Simulation summary

| Crystal | Case | Method | Remark | Momentum-transfer cross section (at 100 eV) [Å²] | Momentum-transfer cross section (at 300 eV) [Å²] | Momentum-transfer cross section (at 1000 eV) [Å²] | Momentum-transfer cross section (at 3000 eV) [Å²] |
|---|---|---|---|---|---|---|---|
| an isolated pair of neutral As and Cd atoms | lowest electronic state found, classical scattering by the repulsive part of the potential, by centre-of-mass energy | scalar-relativistic Hartree-Fock | not checked against measurements | 4.59 | 2.95 | 1.63 | 0.853 |